Calculated properties

r2SCAN+SOC run on PtTe5 [Cmmm], Au substituting for Pt, 1 in 6 (remark: doubtful: it includes the strain energy of another functional's geometry) finished: substitutional energy = 0.8 eV
MACE-MPA-0 (machine-learned potential) run on As3 Ga4 In3 P4 [R3m], Sn_P defect (next to 4 In), 1 out of 12 finished: substitutional energy = 1.3 eV
MS0 run on HfP2S6 [Fdd2], As substituting for P, 1 in 8 (remark: doubtful: it includes the strain energy of another functional's geometry) finished: substitutional energy = 1.0 eV
SevenNet-l3i5 (machine-learned potential) run on zinc aluminum telluride [P-42m], Ga_Al defect, 1 out of 8 finished: substitutional energy = 0.4 eV
r²SCAN run on B1 N4 Zr5 [I4/m], Hf_Zr defect (next to 1 B and 5 N), 1 out of 15 finished: substitutional energy = 0.0 eV
SOGGA11 run on PtPd2Ni5Si4 [Pm], Ga substituting for Si (next to 5 Ni, 2 Pd and 2 Pt), 1 in 8 finished: substitutional energy = 0.2 eV
r²SCAN run on Al1 W3 [Pm-3n], Cd_Al defect, 1 out of 8 finished: substitutional energy = 2.6 eV
HSE run on BaSi2 [P4332], Sr substituting for Ba, 1 in 16 (remark: doubtful: it includes the strain energy of another functional's geometry) finished: substitutional energy = 0.1 eV
HSE run on Ag6 In4 Sr1 [P3], Ge_In defect (11-fold site), 1 out of 12 finished: substitutional energy = 0.5 eV
PET-MAD-S 1.6 (machine-learned potential) run on A15 V3Sn, As_Sn defect, 1 out of 8 finished: substitutional energy = -1.6 eV
HSE run on Pt2 Sc1 Y1 [Fm-3m], Mn_Sc defect, 1 out of 8 (remark: doubtful: it includes the strain energy of another functional's geometry) finished: substitutional energy = 1.0 eV
GGA-PBEsol run on TiNb3Co7Cu [R3m], Ag substituting for Cu, 1 in 4 finished: substitutional energy = 1.4 eV